DFT results

Crystal, Functional, Remark, Reaction enthalpy at 298 K [kJ/mol]
the gas-phase reaction SiI3OCH(CH2N(CH3)2)(CH3) → SiI3OC(CH2)(CH3) + HN(CH3)2, r²SCAN-D4//PBE0-D3(BJ), not checked against measurements, 73.5
gas-phase ligand exchange between NbF5 and AlH3 to form NbHF4 and AlH2F, PW6B95-D3(BJ)//ωB97X-D3(BJ), not checked against measurements, -28.5